DD-RSH-CAM predicts that a Se-site vacancy (V_Se) in rock-salt strontium monoselenide (remark: further charges may be stable) has a transition level ε(+/2+) measured from the VBM of 1.80 eV, a transition level ε(+/2+) measured down from the CBM of 1.93 eV, a transition level ε(0/+) measured from the VBM of 2.98 eV and a donor ionization energy (0/+) of 0.74 eV. HSE06 gives a H interstitial defect (H_i) in RbLuO2 (R-3m) a transition level ε(-/+) measured from the VBM of 3.55 eV and a transition level ε(-/+) measured down from the CBM of 1.47 eV.